| crystal | case | theory | remark | result |
|---|---|---|---|---|
| polar o-phase (Pca21) ZrO2 (101) film with 8 layers of metal ions and vacuum on both sides | polar direction [001], 1×2 periodicity, adsorbed F⁻ (positive face) and F substituting for lattice O (negative face), each at 1 per 74 Å² cell | r²SCAN+rVV10 | not checked against measurements | mid-film polar off-centering as a proportion of bulk, measured along the bulk off-centering direction 68 %; magnitude of the in-plane cation–anion polar displacement at the film center 0.152 Å; mid-film polar displacement δz (cations relative to anions, z toward the positive face) 0.127 Å |
| polar o-phase (Pca21) HfO2 (010) film with 6 layers of metal ions and vacuum on both sides | top and bottom surfaces each losing 2 O per 26 Å² cell and gaining 2 F per O lost, polar direction c | r²SCAN+rVV10 | not checked against measurements | mid-film polar off-centering as a proportion of bulk, measured along the bulk off-centering direction 71 %; magnitude of the in-plane cation–anion polar displacement at the film center 0.203 Å; absolute out-of-plane polar displacement of the cations with respect to the anions at mid-film 0.000 Å |